Simulation summary

According to r²SCAN+rVV10, a C atom (bonded to H and 2 C) of intact adsorbed acetylacetone (enol) on dried amorphous SiO2, with strained, exposed Si and 1.4 free OH per nm² (coverage 0.69 per nm²) (remark: one small patch, and a learned potential made the glass; the surface is metastable, as it has a lower form; at best metastable, as a reacted form is lower) has a r(C-H) of 1.08 Å, a length of the shortest carbon–carbon bond of 1.39 Å, a maximum C–C bond length of 1.40 Å and a vertical distance above the highest heavy atom of the adsorbate-free surface of 0.2 Å.